Computed values

At the RPBE level, P substituting for Al at the Σ7 (321)[-111] symmetric tilt grain boundary in CsCl-type NiAl (1.09 solute atoms per nm²) (remark: not checked against measurements) shows a segregation energy at the most favourable site relative to the corresponding bulk NiAl site, negative if bound of -0.89 eV.